Computed values

[GGA-PBEsol] CuAl3 [I4/mmm, #139]: crystal density = 4.062 g/cm3, average nearest-neighbor distance ⟨d_NN⟩ = 2.750 angstrom, a = 3.889 angstrom, unit-cell parameter c = 7.812 angstrom, mean distance between the copper site and the 12 closest atoms = 2.754 angstrom